Compound & Symmetry & Theory & Formation energy per atom [eV atom⁻¹] \\
\hline
LiCu$_4$Zn$_4$ & I4/mmm, no. 139 & r2SCAN+SOC & -0.10 \\